Calculated properties

## zinc blende gallium arsenide (F-43m), substitutional antimony on the gallium site (Sb_{Ga}), N↑ − N↓ equivalent to 0 μB at q = +2 and 1 μB at q = +1
HSE06 results
remark: such values missed their lab check
emission width at 0 K (electron capture at charge +2): 0.14 eV
emission width at 0 K (hole capture at charge +1): 0.14 eV

## CH3OH adsorbed on Mo(321) precovered with 3.6 N(CH3)2 per nm², 1.11 nm² cell
rev-vdW-DF2 results
shortest bond from adsorbate O to surface Mo: 2.40 Å
longest C-H bond length within the adsorbate: 1.11 Å
C-O bond length within the adsorbate: 1.44 Å
O-H bond length within the adsorbate: 0.99 Å

## gas-phase insertion pathway from SnCl2 + SiHCl to Sn(SiHCl2)Cl
collision theory for hard spheres 5 Å across results
remark: not checked against measurements; no saddle was found, and the real rate may be far lower; may be far slower at low pressure
log10 of an upper bound on the rate constant in cm³ molecule⁻¹ s⁻¹ (100 °C, high-pressure limit): -9.5
log10 of an upper bound on the rate constant in cm³ molecule⁻¹ s⁻¹ (200 °C, high-pressure limit): -9.4
log10 of an upper bound on the rate constant in cm³ molecule⁻¹ s⁻¹ (300 °C, high-pressure limit): -9.4
log10 of an upper bound on the rate constant in cm³ molecule⁻¹ s⁻¹ (400 °C, high-pressure limit): -9.4

## chlorinated monoclinic HfO2(-111), with 2.3 terminal Cl and 6.9 bridging Cl per nm², one impact of a neutral 15 eV Ar atom, incident along the normal, aimed at a point 0.1 Å from the highest atom, which is Cl, on a line that passes 0.07 Å from Cl 2.1 Å above the top and 0.70 Å from Hf 0.2 Å below the top, slab at 0 K, depths below the host's highest atom, negative above it
r2SCAN molecular dynamics results
remark: the total energy wasn't well conserved; one trajectory, not a mean
kinetic energy of the slab (at 98.8 fs): 4.96 eV
kinetic energy of the slab (at 133.9 fs): 5.79 eV
kinetic energy of the slab (at 166.9 fs): 6.41 eV
kinetic energy of the slab (at 208.9 fs): 5.56 eV
kinetic energy of the slab (at 292.9 fs): 5.45 eV

## alpha-alumina, zirconium–silicon complex (Zr_{Al}–Si_{Al}), defect charge of -2
r2SCAN results
remark: such values missed their lab check
initial-state O 1s binding-energy shift from the perfect crystal (mean over 3 atoms 2.0 Å from the defect's centre): -1.42 eV
initial-state O 1s binding-energy shift from the perfect crystal (mean over 3 atoms 2.5 Å from the defect's centre): -0.73 eV
initial-state O 1s binding-energy shift from the perfect crystal (mean over 3 atoms 3.3 Å from the defect's centre): -1.05 eV
initial-state O 1s binding-energy shift from the perfect crystal (one atom 4.2 Å from the defect's centre): -0.34 eV
initial-state O 1s binding-energy shift from the perfect crystal (mean over 3 atoms 6.1 Å from the defect's centre): -1.30 eV

## wurtzite ZnO with Ge on 2.08% of the cation sites and compensating vacancies on 2.08% of the cation sites, stress-free, one quasi-random Zn46GeO48 cell
PBEsol results
remark: the same calculation in r2SCAN+rVV10 missed its lab check
optical permittivity perpendicular to c: 5.21
optical permittivity along c: 5.30

## amorphous In-Ga-Zn-O (In:Ga:Zn = 4:1:1), O atom (bonded to 4 In; 3.93 Å from the defect) at an O vacancy holding two H (charge 0; as two H on metals; the missing O was bonded to 3 In and 1 Zn; nearest metals In at 2.2 Å, Zn at 2.2 Å, In at 2.3 Å, In at 2.5 Å and Ga at 3.2 Å)
r2SCAN results
remark: such values missed their lab check; a learned potential made the glass
quadrupole coupling C_Q of ¹⁷O: 2.22 MHz
field-gradient asymmetry η: 0.58

## Ga2O3 (amorphous), Ga atom (neighbours O at 1.84, 1.87, 1.95 and 2.31 Å; H at 1.67 Å; nearest metal Ga at 3.15 Å; 1.67 Å from the defect) at an O vacancy holding one H (charge +1; as H on metal; the missing O was bonded to 3 Ga; nearest metals Ga at 1.7 Å, Ga at 2.1 Å, Ga at 2.3 Å, Ga at 3.3 Å and Ga at 3.3 Å)
r2SCAN results
remark: such values missed their lab check; a learned potential made the glass
quadrupole coupling C_Q of ⁷¹Ga: -21.7 MHz
field-gradient asymmetry η: 0.32

## gaseous NbF5(NCMe)⁺, doublet, rearranged, cation of: (acetonitrile)pentafluoroniobium
ωB97X-D3(BJ) results
zero-point energy: 1.606 eV

## heavily doped ZnTe (F-43m) with 1.56% substitution of Te by N ([N] = 2.8×10²⁰ cm⁻³), ordered neutral dopants, lattice constants fixed at pristine r2SCAN+rVV10 values
r2SCAN results
remark: not checked against measurements
mean linear lattice strain if the cell were freed: -0.429 %
linear lattice strain per dopant density: -15.42 Å³
computed change in the band gap from the dopants' lattice strain alone: 0.066 eV

## gas-phase dissociative electron attachment e⁻ + IrCp(CO)(thf) → IrCp(thf)⁻ (as loosely held pieces) + CO, thf: tetrahydrofuran
ωB97M-V//ωB97X-D3(BJ) results
remark: not checked against measurements; a ground state's spin is unsure
thermochemical threshold energy at 0 K: 2.49 eV

## SiH3(NiPr2) on the bare Cu2O(111) surface, coverage 0.81 per nm², reacted: split into SiC6H16N (on Cu and O) and H (on Cu), 1 Si-H bond opened
r2SCAN+rVV10 results
remark: not checked against measurements; other products may be lower
reactive adsorption energy from the gas (negative if exothermic): -2.63 eV

## wurtzite GaN (P63mc), interstitial Pt, charge +3, spin 1/2, about C1 symmetry, nucleus: N with 4 Ga at 1.98 to 2.03 Å and 1 Pt at 2.37 Å, 2.37 Å from the atom with the most spin
DD-PBE0 on HSE06 geometries results
remark: this charge is never the stable one
isotropic ¹⁴N hyperfine coupling a: 39.1 MHz
axial ¹⁴N hyperfine coupling b (A∥ = a + 2b): 7.84 MHz
quadrupole coupling eQVzz/h of ¹⁴N: 1.11 MHz
net spin on the atom (in its Voronoi cell): 0.158 electrons

## AlN (aluminum nitride) (P63mc), Na_Al at a c-type screw threading dislocation, [0001] Burgers vector, [0001] line, energetically preferred core among those found, defect–defect distance along the line 10.0 Å
HSE06 on r2SCAN geometries results
remark: the same calculation in r2SCAN missed its lab check in Si
binding energy to the dislocation (positive if they attract, charge -2): 3.65 eV
binding energy to the dislocation (positive if they attract, charge -1): 4.49 eV

## the aqueous cleavage of the Si-Si bond of SiH2(OH)-SiH3 (a cluster model of silicon) by F⁻ with NH4⁺, 3 further explicit waters, etchant at 1 mol/L, its parts already together, associative path
ωB97M-V/SMD//B3LYP-D4 results
remark: this method missed its lab check; in ωB97M-V/SMD it lies below a neighboring minimum, so is no barrier from that side
Gibbs energy of the third transition state relative to the separated reactants (H transfer, 25 °C): 41.0 kJ/mol

## gas-phase protolysis PtH2(MeCp)(CH3) + H2 → PtH3(MeCp) + CH4
transition-state theory with Eckart tunneling on CCSD(T)//ωB97X-D3(BJ) results
remark: the same calculation in ωB97M-V missed its lab check on rates; part of the path wasn't followed, so the barrier may be higher; its basis overbinds saddles with such heavy atoms, so the barrier is probably too low
log10 of the rate constant in cm³ molecule⁻¹ s⁻¹ (100 °C, high-pressure limit): -38.4
log10 of the rate constant in cm³ molecule⁻¹ s⁻¹ (200 °C, high-pressure limit): -32.8
log10 of the rate constant in cm³ molecule⁻¹ s⁻¹ (300 °C, high-pressure limit): -29.1
log10 of the rate constant in cm³ molecule⁻¹ s⁻¹ (400 °C, high-pressure limit): -26.4